Ta(NH₂)I₂ adsorbed on the N termination of epsilon-TaN(101̄1); RPBE//rev-vdW-DF2 (remark: the same calculation in rev-vdW-DF2 missed its lab check; some starts fell apart, so it may be short-lived); formation energy (against Ta(s), HI(g), NH3(g) and H2(g)) -4.02 eV